DFT results

Compound  Space group  Method  Result
trigonal SrLuZn$_2$Ga$_2$  P$\bar{3}$m1, No. 164  SevenNet-l3i5 (machine-learned potential)  softest optical mode frequency at q = 0 (negative if unstable) 73.54 cm⁻¹
LaZnSi  I41md  LDA  mean atomic volume 21.3 Å^3/atom